silicon [No. 227], interstitial zinc atom at a pure-edge Lomer dislocation, Burgers vector 1/2⟨110⟩, line along ⟨110⟩, glide plane (001), core structure: 5/7 ring, one defect per 15.4 Å of line | HSE06 on r²SCAN geometries (remark: the same calculation in r2SCAN missed its lab check; the crystal between the cell's cores is strongly sheared) | dislocation binding energy with the Fermi level at the middle of the band gap, positive if attractive, defect charge +1 in the bulk and 0 at the dislocation core 1.32 eV | defect–dislocation binding energy for q = 0, positive for attraction 1.48 eV
hydroxylated monoclinic HfO2(-111), with 2.3 terminal OH and 2.3 bridging OH per nm², surface Hf atom (bonded to 6 O, and to O of the adsorbate; 1.9 Å below the adsorbate-free surface's top heavy atom; one of 2 alike) beside intact adsorbed MeSO3H, coverage 0.76 per nm² | r²SCAN ΔSCF on r²SCAN+rVV10 geometries (remark: its lab check passed, but had no case like this; at best metastable, as a reacted form is lower; less sure for a transition metal in a compound) | EB(Hf 4f7/2) − EB(substrate Hf 4f7/2) 0.23 eV | initial-state contribution to the Hf 4f7/2 core-level shift relative to the substrate peak 0.16 eV | relaxation contribution to the Hf 4f7/2 chemical shift with respect to the substrate peak 0.07 eV
ruthenium [No. 194], Mo solute atom at the (0001) surface, unreconstructed vicinal (01-19), alternating A/B steps, avg. terrace width 10.5 Å, substitution site: edge Ru of close-packed A step (square microfacet), 1 Mo/8.1 Å of step | PBEsol | local magnetic moment on Mo 0.0 μB
amorphous InGaZnO4 (cooled at 270 K/ps), O atom (bonded to 2 Ga and 1 Zn; 3.00 Å from the defect) at an O vacancy (charge +2; the missing O was bonded to 1 In, 1 Ga and 1 Zn; nearest metals Zn at 2.1 Å, In at 2.5 Å, Ga at 3.0 Å, Ga at 3.1 Å and Ga at 3.5 Å) | LAK on r²SCAN geometries (remark: such values missed their lab check; a learned potential made the glass; the sign means little, as η is near 1) | ¹⁷O NMR quadrupolar coupling parameter C_Q -4.36 MHz